a-Hf2Si2O5N2, reaction Si-N + NH3 → Si-NH2 + H-N of one molecule with one Si-N bond, at one 1.72 Å bond picked as typical, with the attacked Si bonded to 2 O and 2 N, and the leaving N to 3 Si at angles of 109° and 128° to the bond / r2SCAN+rVV10 (remark: not checked against measurements; a learned potential made the glass; the search is unsure in glasses with a metal) / energy of the pre-reaction complex relative to the gas-phase molecule and the bare glass 0.26 eV
gaseous Co(CO)2⁻, singlet, anion of: dicarbonylcobalt / r2SCAN-D4//ωB97X-D3(BJ) (remark: a ground state's spin is unsure) / ΔE_elec(triplet − singlet) 0.06 eV
Si(100)-(2×1) slab fully H-capped at the dimers, one H per dimer atom, etch step (*Si)2(*SiH)SiH + HF(g) → (*Si)(*SiH)SiHF + *SiH (HF breaking the Si-Si back bond), 1.18 nm² cell / r2SCAN+rVV10 / Si-F separation at the saddle point (bond formed in the reaction) 2.06 Å / Si-H separation at the saddle point (bond formed in the reaction) 1.68 Å / F-H separation at the saddle point (bond broken in the reaction) 1.36 Å / Si···Si separation in the transition state, a bond that is broken 2.69 Å / lower bound on ν‡, the imaginary frequency at the saddle point 792 cm^-1
reaction [Co(NH3)4(H2O)2]²⁺ + NH3 ⇌ [Co(NH3)5(H2O)]²⁺ + H2O in aqueous solution / PBE0-D3(BJ)/SMD//B3LYP-D4 with 12 explicit outer waters (remark: the same calculation in ωB97M-V/SMD missed its lab check; the method's mean absolute error on like measurements is 2.2 log units) / binding constant expressed as log10 K at 25 °C 0.6